First-principles data

Compound & Symmetry & Functional & Remark & Highest Γ-point phonon frequency [cm^-1] \\
\hline
intermetallic CaMg$_{2}$Cu$_{4}$ & I4/mmm, No. 139 & DFT-PBEsol & without LO-TO splitting & 418 \\